Simulation summary

| formula | case | functional | remark | result |
|---|---|---|---|---|
| amorphous In-Ga-Zn oxide (In:Ga:Zn = 1:1:2) | Zn atom (bonded to 3 O at 1.88 to 1.93 Å), defect-free, quenched sample 5 | r²SCAN | such values missed their lab check; a learned potential made the glass | C_Q(⁶⁷Zn) 53.7 MHz; asymmetry parameter of the nuclear quadrupole interaction 0.16 |
| amorphous oxide with a metal composition of In:Ga:Zn = 1:3:2 | Zn atom (bonded to 4 O; 2.50 Å from the defect) at interstitial H (charge +1; as a hydroxyl; nearest metals Zn at 2.4 Å, Zn at 2.5 Å, In at 2.6 Å, Zn at 2.7 Å and Zn at 3.0 Å) | LAK on r2SCAN geometries | such values missed their lab check; a learned potential made the glass | C_Q(⁶⁷Zn) -20.9 MHz |
| low-density a-InGaZnO₄ model with ρ = 5.24 g·cm⁻³ | Zn atom (bonded to 5 O; 2.67 Å from the defect) at interstitial H (charge -1; as H on metal; nearest metals In at 1.8 Å, Zn at 2.7 Å, Zn at 2.7 Å, Ga at 2.9 Å and Ga at 3.3 Å) | LAK on r2SCAN geometries | such values missed their lab check; a learned potential made the glass; usually not the lowest form at this charge | C_Q(⁶⁷Zn) 13.0 MHz |
| amorphous oxide with a metal composition of In:Ga:Zn = 2:2:1 | Zn atom (bonded to 4 O at 1.92 to 2.06 Å), quenched sample no. 7, free of defects | HSE06 on r2SCAN geometries | such values missed their lab check; a learned potential made the glass | C_Q(⁶⁷Zn) 16.4 MHz |
| amorphous gallium zinc oxide with an atomic Ga:Zn ratio of 1:5 | Zn atom (bonded to 4 O and 1 H; to 4 O without the defect; 2.23 Å from the defect) at interstitial H (charge -1; as H on metal; nearest metals Zn at 1.6 Å, Zn at 1.7 Å, Zn at 2.2 Å, Zn at 2.8 Å and Zn at 3.2 Å) | r²SCAN | such values missed their lab check; a learned potential made the glass; usually not the lowest form at this charge; includes a lasting rearrangement of the glass | C_Q(⁶⁷Zn) -25.0 MHz; asymmetry parameter of the nuclear quadrupole interaction 0.56 |
| amorphous oxide with a metal composition of In:Ga:Zn = 4:2:3 | Zn atom (bonded to 4 O; 3.08 Å from the defect) at interstitial H (charge -1; as H on metal; nearest metals Zn at 1.8 Å, In at 1.9 Å, Zn at 3.0 Å, Zn at 3.1 Å and In at 3.2 Å) | HSE06 on r2SCAN geometries | such values missed their lab check; a learned potential made the glass; usually not the lowest form at this charge | C_Q(⁶⁷Zn) -13.9 MHz |
| amorphous oxide with a metal composition of In:Ga:Zn = 4:1:1 | Zn atom (bonded to 4 O; 2.80 Å from the defect) at an O vacancy holding one H (charge +1; as H on metal; the missing O was bonded to 3 In and 1 Ga; nearest metals In at 2.2 Å, In at 2.3 Å, Zn at 2.8 Å, In at 2.8 Å and Ga at 3.3 Å) | HSE06 on r2SCAN geometries | such values missed their lab check; a learned potential made the glass | C_Q(⁶⁷Zn) 40.9 MHz |
| amorphous oxide with a metal composition of In:Ga:Zn = 5:1:3 | Zn atom (bonded to 5 O; 3.84 Å from the defect) at an O vacancy (charge 0; the missing O was bonded to 3 In; nearest metals In at 2.0 Å, Zn at 2.2 Å, In at 2.4 Å, In at 2.5 Å and In at 2.9 Å) | r²SCAN | such values missed their lab check; a learned potential made the glass; the structure isn't a minimum in HSE06; it may ionize in a larger cell | C_Q(⁶⁷Zn) 14.1 MHz; asymmetry parameter of the nuclear quadrupole interaction 0.46 |